Computed values

C11H14BrNO3S [P-1] by r2SCAN+rVV10 -> field gradient Vzz (N) -8.64 ×10²¹ V/m², field gradient's asymmetry (N) 0.44, quadrupole coupling size (N) 4.27 MHz, highest NQR line (N) 3.68 MHz, field gradient Vzz (S) 5.48 ×10²¹ V/m², field gradient's asymmetry (S) 0.13